Simulation summary

AgInPt3O8 (R3m), neutral O vacancy (site 2 of 4), 26-atom cell, from the pure elements
functional: SevenNet-0 (machine-learned potential)
ΔE_f: 2.00 eV

Nb₂W₃ (Fmmm, #69), neutral Va(W) (8-fold site), 35-atom cell, Nb-rich
functional: DFT-PBE
ΔE_f: 3.93 eV

Nb6BiSb (Pm-3), neutral Bi vacancy, 32-atom cell, from the pure elements
functional: PET-OMAD-S (machine-learned potential)
ΔE_f: 3.43 eV

ordered InP₀.₅Sb₀.₅ (P3m1, #156), neutral Va(P), 36-atom cell, from the pure elements
functional: PET-OMat-S+D3(BJ) (machine-learned potential)
ΔE_f: 1.68 eV

Ti2TaNbAl12 (Pmmm), neutral Ta-on-Ti antisite, 32-atom cell, from the pure elements
functional: rSCAN
remark: doubtful: it includes the strain energy of another functional's geometry
ΔE_f: 0.22 eV

ordered AlSe₀.₅S₀.₅, neutral Va(Al) (next to 1 Al and 3 Se) in a sheet, 36-atom cell, from the pure elements
functional: SevenNet-0 (machine-learned potential)
ΔE_f: 1.64 eV

half-Heusler CuMgSn, neutral Va(Sn), 24-atom cell, from the pure elements
functional: PET-OMat-S (machine-learned potential)
ΔE_f: 2.13 eV

AlGaIn₂P₄ (P4̄2m, #111), neutral In(Ga), 32-atom cell, from the pure elements
functional: DFT-PBE
ΔE_f: 0.32 eV

ordered GaTe₀.₅Se₀.₅ (P3m1, #156), neutral Va(Ga) (site 4 of 8), 48-atom cell, from the pure elements
functional: PBE+D3(BJ)
ΔE_f: 1.57 eV

cuprite dicopper oxide, neutral Va(Cu), 24-atom cell, O-rich
functional: DFT-PBEsol
ΔE_f: -0.20 eV

Cu₂GaInS₄ (I4̄, #82), neutral Sᵢ, 32-atom cell, from the pure elements
functional: MACE-MPA-0 (machine-learned potential)
ΔE_f: 1.82 eV

Ba₂MoO₈RuSr₂ (Amm2, #38), neutral Ba(Sr) (site 2 of 2), 28-atom cell, from the pure elements
functional: DFT-PBEsol
remark: doubtful: it includes the strain energy of another functional's geometry
ΔE_f: 0.00 eV